{"formula": "monoclinic ZrO2", "sg": "P2_1/c, No. 14", "case": "Sr_Zr defect, spin-polarized, total moment 2 μB at charge state +2 and 1 μB at charge state +1, not the lowest-energy structure but a metastable one at charge state +1", "xc": "r2SCAN meta-GGA", "remark": "the same atoms are lower as another defect; one charge would lose its carrier to a band; the host also self-traps holes; from an extrapolated curve; such barriers missed their lab check, and real ones can be far lower", "classical activation energy for hole capture at charge +1, from the CC diagram [eV]": 0.22, "Marcus barrier for valence-band hole capture by the +1 charge state [eV]": 0.23}
{"formula": "α-Al2O3", "sg": "R-3c, No. 167", "case": "Mo_Al defect, spin magnetic moments of 2 and 1 μB in charge states -1 and -2, respectively", "xc": "HSE06 hybrid DFT", "remark": "such barriers missed their lab check, and real ones can be far lower", "ΔE_b for electron capture, q = -1 (classical, from potential energy curves along the configuration coordinate) [eV]": 0.16, "Marcus barrier for conduction-band electron capture by the -1 charge state [eV]": 0.16}
{"formula": "HfZrO4", "sg": "Pc", "case": "interstitial N, net spin 0 μB at charge -1 and 1 μB at charge -2", "xc": "r2SCAN meta-GGA", "remark": "one charge is never the lowest (negative U); the host also self-traps holes; such barriers missed their lab check, and real ones can be far lower", "classical activation energy for hole capture at charge -2, from the CC diagram [eV]": 0.09}
{"formula": "HfSiO4", "sg": "I41/amd", "case": "Mn on Hf's site, net spin 4 μB at charge +1 and 3 μB at charge 0", "xc": "HISS", "remark": "the spin is unsure; such barriers missed their lab check, and real ones can be far lower", "classical activation energy for hole capture at charge 0, from the CC diagram [eV]": 0.00, "Marcus barrier for valence-band hole capture by the 0 charge state [eV]": 0.01}